First-principles data

orthorhombic PbSnS2 (space group Pmc2_1, #26) was studied in vdW-DF-cx, where its net magnetic moment equals 0.0 μB/atom.